Calculated properties

Within r²SCAN, Cs10MoAs14O2S2I2(001) surface (#1) is found to have a surface energy per unit area of 0.10 J/m².